Crystal	Space group	System	Theory	Remark	Result
methylated amorphous SiO2 (a model of SiOCH), with 2.8 Si-CH3 and 1.4 OH per nm²	-	reaction O-H* + Ru(EtCp)2 → O-Ru(EtCp)* + EtCpH (Ru(EtCp)2 = bis(ethylcyclopentadienyl)ruthenium) at a full inhibitor layer of butyltrihydroxysilane (bound by Si(nBu)(OH)3 → SiC4H11O3* + H*; 2.8 per nm²), 1.45 nm² cell, gas at 10 Pa	transition-state theory on optB88-vdW//r²SCAN+rVV10	not checked against measurements; a higher saddle may lie on the way; a lower path may exist; one patch of a glass that a learned potential made; the slab may have a lower form; with estimated vibrations	log10 of the rate constant of the reaction from the adsorbed state in s⁻¹ (250 °C) -25.4
bare Cu(111)	-	ordered monolayer of C6H6O (R-OH → RO* + ½ H2, R = phenyl)	BEEF-vdW on rev-vdW-DF2 geometries	not checked against measurements; a small difference, which magnifies errors	reaction energy per added molecule (on going from 3.64 to 4.55 per nm², negative if favourable) -0.7 eV; reaction energy per added molecule (on going from 4.55 to 5.21 per nm², negative if favourable) 2.2 eV
zinc-blende SiC (3C, F-43m) with 3.7% Sb substitution on the Si sublattice (1.8×10²¹ dopants/cm³)	-	without spin-orbit coupling, periodic arrangement of neutral dopant atoms, undoped bulk r2SCAN cell dimensions	TASK on r²SCAN geometries	not checked against measurements	band velocity relative to the undoped band's (corrected for the array's band folding, at the Fermi surface) 1; spectral weight kept by the unfolded band (at the Fermi surface) 99 %; share of the band on Sb (at the Fermi surface) 9.1 %; share of the band on the replaced atom before doping (at the Fermi surface) 2.6 %
gaseous GeO2	-	name: germanium dioxide	ωB97X-D3(BJ)	-	zero-point energy 0.155 eV
In_Sn in free-standing monolayer 1T-SnS2	-	-	r²SCAN+rVV10 with spin–orbit coupling	such values missed their lab check	transition level above valence band (+1/-1) 0.50 eV; transition level below conduction band (+1/-1) 1.46 eV; transition level relative to the vacuum level (+1/-1) -6.61 eV
α-aluminum(III) oxide	R3̄c, #167	bismuth replacing aluminum, lowest-energy structure taken separately for each charge	DD-r²SCAN	not checked against measurements	relaxation volume (charge +1, Fermi level at the valence band top) 14.2 Å³; relaxation volume (charge +1, Fermi level at the conduction band bottom) 22.2 Å³
InGaZnO4 (IGZO)	P2/m, No. 10	interstitial Cr (Cr_i) diffusion, with its cations ordered, path: the lowest for long-range travel along one line, charge +3	r2SCAN	depends on the cell's size; a rival form or path lies close; the supercell may bias an open shell's anisotropy; not checked against measurements	lowest principal value of the saddle's elastic dipole less the ground state's orientation average (positive if it expands the crystal) -10.7 eV; middle principal value of the saddle's elastic dipole less the ground state's orientation average (positive if it expands the crystal) 2.4 eV; highest principal value of the saddle's elastic dipole less the ground state's orientation average (positive if it expands the crystal) 8.9 eV
amorphous indium zinc oxide with an atomic In:Zn ratio of 1:1	-	Zn atom (bonded to 4 O; 2.43 Å from the defect) at interstitial H (charge -1; as a hydroxyl; nearest metals Zn at 2.2 Å, Zn at 2.4 Å, In at 2.6 Å, In at 2.6 Å and In at 2.7 Å)	HSE06 on r²SCAN geometries	such values missed their lab check; a learned potential made the glass; metals trap two of the electrons, and in HSE06 such forms are almost never as stable as charge +1; includes a lasting rearrangement of the glass	quadrupole coupling C_Q of ⁶⁷Zn -18.2 MHz
4H-silicon carbide	-	W_Si center, 4H polytype, charge -1, spin 3/2, on the hexagonal site of Si, about C3v symmetry, nucleus: Si with 4 C at 1.85 to 1.90 Å, 3.13 Å from the atom with the most spin, mean of 3 alike	HSE06	-	net spin on the atom (in its Voronoi cell) 0.035 electrons; net s spin on the atom (in its PAW sphere) 0.003 electrons; net p spin on the atom (in its PAW sphere) 0.008 electrons; net d spin on the atom (in its PAW sphere) 0.006 electrons
(110) surface of molybdenum with a 2×1 superstructure of oxygen in threefold hollows at half-monolayer coverage	-	C atom (bonded to 3 H and O) of intact adsorbed MeOH, surface coverage 0.89 nm⁻²	r²SCAN ΔSCF on r²SCAN+rVV10 geometries	-	core-level C 1s binding energy (from the Fermi level, calibrated to one measured line) 286.79 eV
SiFI_ads → SiF_ads + I_ads on silicon-terminated NbSi2(10-12)	-	-	r²SCAN+rVV10//rev-vdW-DF2	not checked against measurements	reaction energy (each species adsorbed separately) -1.04 eV
an extra Mo atom in amorphous Ti35Al15N50	-	relaxed from the largest voids, mean over sites	RPBE on r²SCAN geometries	the same calculation in r2SCAN missed its lab check; a learned potential made the glass; the electronic state varies in some hops; single hops understate the barrier to diffusion	barrier of the easiest single hop 1.85 eV; solution energy at the easiest hop's saddle (against bulk Mo) 3.30 eV
clean (110) facet of W	-	Mo(C6H6)2 adsorbed on a full inhibitor layer of acetylacetone (enol) (bound by Hacac → C5H7O2* + ½ H2; 2.7 per nm²), slab cell with a surface area of 1.48 nm²	transition-state theory on r²SCAN+rVV10	not checked against measurements; a structure isn't fully relaxed; with estimated vibrations	Arrhenius activation energy of molecular desorption (250 °C) 0.55 eV; log10 of the prefactor of molecular desorption in s⁻¹ (250 °C) 16.4; log10 of the rate constant of molecular desorption in s⁻¹ (150 °C) 9.9; log10 of the rate constant of molecular desorption in s⁻¹ (250 °C) 11.2; log10 of the rate constant of molecular desorption in s⁻¹ (350 °C) 12.0
clean Ge(001)-2×1	-	band of the Si-H stretch of SiH3 bonded to Si (the higher in wavenumber of 2 such; one mode per cell) at the reacting site after the step Si2H6(g) → Si2H5* + H* (at neighbouring atoms of two dimers in one row (bare Ge and bare Ge)), 2.6 nm² cell	PBEsol	not checked against measurements; the product may have lower forms	infrared intensity (per cell, field normal to the surface) 5.8 km/mol
first intermediate (IM1) in the aqueous reaction of the H2F3⁻ ion with SiF3-NHSiH3 (silicon nitride cluster model, Si-N cleavage)	-	3 further explicit waters, etchant at 1 mol/L, associative path; at this point: adduct	ωB97M-V/SMD//B3LYP-D4	-	Si-N Wiberg bond order (bond to the leaving group) 0.74; intrinsic atomic orbital charge on the central Si 2.00 e; intrinsic atomic orbital charge on the leaving N -1.19 e
amorphous Ta2O5 with 4.7 OH per nm²	-	reaction O-H* + Ru(tmm)(CO)3 → O-Ru(CO)3(tmm·H)* (Ru(tmm)(CO)3 = tricarbonyl(trimethylenemethane)ruthenium) at a full inhibitor layer of (dimethylamino)trimethylsilane (bound by SiMe3(NMe2) + H* → SiC3H9* + C2H7N; 3.9 per nm²), 1.27 nm² cell, gas at 10 Pa	transition-state theory on r²SCAN+rVV10	not checked against measurements; a structure isn't fully relaxed; from a constrained structure, not a true saddle; one patch of a glass that a learned potential made; the final products' energy is unknown; the slab has a lower form; with estimated vibrations	log10 of the net rate per site in s⁻¹, ignoring competing reactions (150 °C) -67.7; log10 of the net rate per site in s⁻¹, ignoring competing reactions (250 °C) -54.9; log10 of the net rate per site in s⁻¹, ignoring competing reactions (350 °C) -46.2
ZrC (zirconium monocarbide)	Fm-3m, No. 225	(110) surface plane, 16.7 Å thick slab, relaxed (1×1) surface cell, cleaved between planes 1.67 Å apart, both surfaces terminated by Zr and C, Zr atom 0.04 Å below the topmost atom	r2SCAN	-	outward displacement from the bulk site -0.13 Å; lateral displacement from the bulk site 0.00 Å; Bader charge 1.81 e; shortest Zr-C distance 2.196 Å
gaseous GaH(OMe)2	-	name: hydridodimethoxogallium	binary-encounter-Bethe (BEB) theory on Hartree-Fock orbitals with an ωB97M-V threshold	not checked against measurements	peak total electron-impact ionization cross section 11.6 Å²; electron energy at the peak of the ionization cross section 86 eV
the transition state of the gas-phase reaction HfI4 + HOSiH2OSiH2OH → Hf(OSiH2OSiH2OH)I3 + HI	-	singlet path, step 2 of 2; path: proton relay through the neighboring OH; second reactant: a molecular model of a pair of neighbouring silanols; surface modeled: silica	ωB97X-D3(BJ)	-	magnitude of the imaginary frequency 423 cm-1; total Hirshfeld charge on the first reactant's atoms -0.04 e
two-atom system of uncharged Ga and Os in free space	-	Φ = V/V_C, with V_C the bare-nucleus Coulomb repulsion, lowest electronic state found	scalar-relativistic r²SCAN	not checked against measurements; lacks spin-orbit coupling, which matters here	screening function (1 Å apart) 0.00508; screening function (1.1 Å apart) 0.00349; screening function (1.2 Å apart) 0.00240; screening function (1.3 Å apart) 0.00165; screening function (1.4 Å apart) 0.00111; screening function (1.5 Å apart) 0.000714
amorphous indium gallium oxide with an atomic In:Ga ratio of 1:1	-	In atom (bonded to 5 O; 2.78 Å from the defect) at an O vacancy holding two H (charge +2; as one H on metal and a hydroxyl; the missing O was bonded to 2 In and 1 Ga; nearest metals Ga at 1.9 Å, In at 2.3 Å, In at 2.3 Å, Ga at 3.6 Å and In at 3.7 Å)	HSE06 on r²SCAN geometries	such values missed their lab check, which had only other elements; a learned potential made the glass	quadrupole coupling C_Q of ¹¹⁵In 213 MHz
amorphous multicomponent oxide with In, Ga and Zn cations in a mole ratio of 1:1:4	-	Zn atom (bonded to 4 O; 3.23 Å from the defect) at an O vacancy holding one H (charge -1; as H on metal; the missing O was bonded to 1 Ga and 2 Zn; nearest metals Ga at 1.9 Å, Zn at 2.0 Å, Zn at 2.5 Å, Zn at 3.5 Å and Zn at 3.6 Å)	r2SCAN	such values missed their lab check; a learned potential made the glass; metals trap two of the electrons, and in HSE06 such forms are almost never as stable as charge +1; includes a lasting rearrangement of the glass	quadrupole coupling C_Q of ⁶⁷Zn 13.7 MHz; field-gradient asymmetry η 0.83
thermal ALD of Al3Ta on Al-terminated Al3Ta(110) from TaBr5, then Al(CH3)2Cl, then H2	-	doses: 10 Pa for 2 s then 100 Pa for 10 s then 100 Pa for 10 s, with 5 s purges	a mean-field microkinetic model on rev-vdW-DF2 (worse than guessing on published processes)	this model missed its lab check; saturation is unsure, as dense layers rebuild the surface; no growth of Al3Ta; that may be false, as this functional puts deposition too far uphill; not yet steady	net Al growth per cycle (100 °C) 0.00 atoms/nm²; net Ta growth per cycle (100 °C) 0.066 atoms/nm²
surface step Al(C2H5)* + H* → Al* + C2H6* on the Al/Ir-terminated IrAl(110) surface	-	-	rev-vdW-DF2	this method puts whole depositions too far uphill	reaction energy (each species adsorbed separately) 0.78 eV
two-atom system of uncharged V and Cd in free space	-	b = 0 trajectory on the lowest electronic state found, as a function of relative translational energy	scalar-relativistic Hartree-Fock	not checked against measurements	distance of closest approach (at 1 eV) 2.536 Å; distance of closest approach (at 3 eV) 2.126 Å; distance of closest approach (at 10 eV) 1.741 Å; distance of closest approach (at 30 eV) 1.418 Å; distance of closest approach (at 100 eV) 1.091 Å; distance of closest approach (at 300 eV) 0.831 Å
amorphous WO3 slab with a surface OH density of 4.1 per nm², modeling the native oxide on tungsten	-	inhibitor layer of acetylacetone (enol) (bound by Hacac → C5H7O2* + H*), slab cell with a surface area of 1.46 nm²	HSE06-D3(BJ)//r²SCAN+rVV10	r2SCAN+rVV10 missed its lab check on layers' densities and losses; one more molecule would fit; one patch of a glass that a learned potential made; this layer may not form	saturation coverage (until sites run out or further molecules gain over 0.5 eV less than the first) 0.7 molecules per nm²
NiHg4	Im-3m, No. 229	DFT-r2SCAN optimised crystal structure	r2SCAN	-	ballistic conductance per area (across the (001) plane) 0.280 ×10¹⁵ S/m²; ballistic conductance per area (across the (110) plane) 0.297 ×10¹⁵ S/m²; ballistic conductance per area (across the (111) plane) 0.315 ×10¹⁵ S/m²
formation of HCl and Si(OH)(OSiH3)3 from HOCl and SiH(OSiH3)3 in aqueous solution	-	1 M in pure H2O, no dissociation, no explicit solvent waters	ωB97M-V/SMD//B3LYP-D4	checked against only a few measurements	Gibbs energy of reaction at 25 °C -357.9 kJ/mol; electronic energy of reaction -366.2 kJ/mol
amorphous In-Zn oxide (In:Zn = 1:3)	-	Zn atom (bonded to 4 O at 1.87 to 2.09 Å), defect-free, quenched sample 1	LAK on r²SCAN geometries	such values missed their lab check; a learned potential made the glass; the sign means little, as η is near 1	quadrupole coupling C_Q of ⁶⁷Zn 21.3 MHz
polar orthorhombic (Pca21) HfO2 with Y on 6.25% of the cation sites, Sc on 6.25% of the cation sites and compensating vacancies on 3.12% of the O sites	-	stress-free, one quasi-random Hf28Y2Sc2O62 cell	r2SCAN	-	mean static permittivity (at fixed strain) 21.6; static permittivity along the long axis a (at fixed strain) 19.3; static permittivity along b (at fixed strain) 22.2; static permittivity along the polar axis c (at fixed strain) 23.4
Ti5Si3 (pentatitanium trisilicide)	P63/mcm, No. 193	vacancy-mediated Na diffusion, replacing titanium, paired with a vacancy on the Ti sublattice, rich limits from elemental solids or vacancy formation energy falling to zero, secondary compounds ignored	optB86b-vdW on r²SCAN geometries	the same calculation in r2SCAN missed its lab check; diffusion in real samples may be far faster	activation energy of diffusion with equilibrium vacancies (Ti-rich) 5.36 eV; activation energy of diffusion with equilibrium vacancies (Si-rich) 4.12 eV
Si(111) capped by a monolayer of H, one on each topmost Si	-	etch step (*Si)SiHF2 + HF(g) + H2O(g) → *SiH + H2O(g) + SiHF3(g) (HF breaking the last Si-Si back bond, with H2O as the proton's relay), A = 1.15 nm² per surface cell	transition-state theory on ωB97M-V//r²SCAN+rVV10	r2SCAN+rVV10 missed its lab check on barriers	log10 of the rate constant of crossing the barrier in s⁻¹ (from the adsorbed state, 25 °C) -8.7; log10 of the rate constant of crossing the barrier in s⁻¹ (from the adsorbed state, 250 °C) -0.4; log10 of the rate constant of crossing the barrier in s⁻¹ (from the adsorbed state, 600 °C) 4.0